Calculated properties

According to SevenNet-0+D3(BJ) (machine-learned potential), zinc metagermanate ilmenite (shear strain of +1.5% between the [0001] and [1$\bar{1}$00] directions) has an energy relative to the unstrained cell of 0.140 meV/atom and a shear stress of 0.295 GPa.
According to r2SCAN meta-GGA, Ag$_8$In$_3$Sn in R3m, No. 160 (+3% strain applied along the [0001] axis) has an energy relative to the unstrained cell of 4.084 meV/atom and a uniaxial stress, positive in tension of 2.300 GPa.
At the HSE06 hybrid DFT level, La$_5$Y$_3$Sb$_8$ in R$\bar{3}$m, No. 166 (biaxial ε$_∥$ = +2.25%, (0001) plane) shows an energy relative to the unstrained cell of 9.434 meV/atom and a mean in-plane stress, positive in tension of 2.050 GPa.
According to SevenNet-l3i5 (machine-learned potential), C40 chromium disilicide in P6$_2$22, No. 180 (+1% strain applied along the [0001] axis) has an energy relative to the unstrained cell of 0.882 meV/atom and a uniaxial stress, positive in tension of 2.351 GPa.
According to PET-MAD-S 1.6 (machine-learned potential), B19 MoRh (-2.4% strain applied along the [100] axis) has an energy relative to the unstrained cell of 10.17 meV/atom and a uniaxial stress, positive in tension of -9.377 GPa.
According to GFN1-xTB (tight binding), Sn$_2$Ge$_{13}$Si in P3m1, No. 156 (shear strain of +3.6% between the [0001] and [11$\bar{2}$0] directions) has an energy relative to the unstrained cell of 2.479 meV/atom and a shear stress of 0.874 GPa.
At the GFN1-xTB (tight binding) level, Pb$_5$MgSe$_3$Te$_3$ in P3m1, No. 156 (biaxial ε$_∥$ = -4.5%, (11$\bar{2}$0) plane) shows an energy relative to the unstrained cell of 43.08 meV/atom and a mean in-plane stress, positive in tension of -6.271 GPa.
According to SevenNet-l3i5 (machine-learned potential), MgPb$_3$Sn$_2$Se$_6$ in P3m1, No. 156 (+2% [11$\bar{2}$0] uniaxial strain, lateral dimensions fixed) has an energy relative to the unstrained cell of 2.453 meV/atom and a uniaxial stress, positive in tension of 1.376 GPa.
According to DFT (PBEsol), magnesium scandium sulfide thiospinel (+3% strain applied along the [001] axis) has an energy relative to the unstrained cell of 2.643 meV/atom and a uniaxial stress, positive in tension of 1.475 GPa.
According to MACE-MPA-0 (machine-learned potential), α-cobalt in P6$_3$/mmc, No. 194 (-0.8% strain applied along the [1$\bar{1}$00] axis) has an energy relative to the unstrained cell of 0.547 meV/atom and a uniaxial stress, positive in tension of -2.029 GPa.
According to DFT (PBEsol), VReFe$_4$ in F$\bar{4}$3m, No. 216 (biaxial ε$_∥$ = +1%, (001) plane) has an energy relative to the unstrained cell of 3.352 meV/atom and a mean in-plane stress, positive in tension of 4.407 GPa.
According to PET-MAD-S 1.6 (machine-learned potential), SrCF in C2/m, No. 12 (biaxial ε$_∥$ = -3%, (001) plane) has an energy relative to the unstrained cell of 10.45 meV/atom and a mean in-plane stress, positive in tension of -3.281 GPa.
At the MACE-MPA-0+D3(BJ) (machine-learned potential) level, In$_3$GaSe$_3$S in Cm, No. 8 (+2% biaxial strain parallel to (100), zero out-of-plane strain) shows an energy relative to the unstrained cell of 6.784 meV/atom and a mean in-plane stress, positive in tension of 1.833 GPa.
According to BEEF-vdW, HgZnSe$_2$ in Cm, No. 8 (-1.5% strain applied along the [11$\bar{2}$0] axis) has an energy relative to the unstrained cell of 0.901 meV/atom and a uniaxial stress, positive in tension of -0.658 GPa.
According to r2SCAN+D3(BJ), carbon disulfide (CS$_2$) in Pa$\bar{3}$, No. 205 (biaxial ε$_∥$ = -0.8%, (001) plane) has an energy relative to the unstrained cell of 0.174 meV/atom and a mean in-plane stress, positive in tension of -0.069 GPa.
At the PET-OMat-S (machine-learned potential) level, Ba$_8$Sn$_3$GeP$_8$ in P1, No. 1 (biaxial ε$_∥$ = -1.6%, (001) plane) shows an energy relative to the unstrained cell of 3.495 meV/atom and a mean in-plane stress, positive in tension of -1.134 GPa.
According to r2SCAN meta-GGA, VAu$_2$ in Cmcm, No. 63 (biaxial ε$_∥$ = +1.2%, (010) plane) (remark: doubtful) has an energy relative to the unstrained cell of 4.293 meV/atom and a mean in-plane stress, positive in tension of 3.256 GPa.
According to MACE-MPA-0 (machine-learned potential), Pd$_3$Cu$_7$ in C2/m, No. 12 (-1.2% strain applied along the [001] axis) has an energy relative to the unstrained cell of 0.962 meV/atom and a uniaxial stress, positive in tension of -2.010 GPa.
At the MACE-MPA-0 (machine-learned potential) level, TaRu in P4/mmm, No. 123 (biaxial ε$_∥$ = +0.5%, (100) plane) shows an energy relative to the unstrained cell of 0.813 meV/atom and a mean in-plane stress, positive in tension of 1.655 GPa.
According to r2SCAN+D3(BJ), rhombohedral antimony (shear strain of +1.5% between the [11$\bar{2}$0] and [0001] directions) has an energy relative to the unstrained cell of 0.699 meV/atom and a shear stress of 0.517 GPa.
According to SevenNet-0 (machine-learned potential), Ag$_2$FeCuP$_2$O$_8$ in P$\bar{4}$, No. 81 (-1.5% strain applied along the [001] axis) (remark: doubtful: it relaxed to a cell whose proportions differ from the given one's by over 8%) has an energy relative to the unstrained cell of 0.063 meV/atom and a uniaxial stress, positive in tension of -0.097 GPa.
At the DFT (PBEsol) level, K$_4$Au$_2$PBi in Amm2, No. 38 (+2% [100] uniaxial strain, lateral dimensions fixed) shows an energy relative to the unstrained cell of 0.789 meV/atom and a uniaxial stress, positive in tension of 0.440 GPa.
At the MACE-MPA-0+D3(BJ) (machine-learned potential) level, antiperovskite Sr3SnO in Pm-3m (+3% shear strain between [110] and [001]) shows an energy relative to the unstrained cell of 3.296 meV/atom and a shear stress of 1.326 GPa.
According to DFT (PBEsol), Ge$_3$Si$_3$N$_8$ in R3, No. 146 (+3% strain applied along the [0001] axis) has an energy relative to the unstrained cell of 11.25 meV/atom and a uniaxial stress, positive in tension of 11.75 GPa.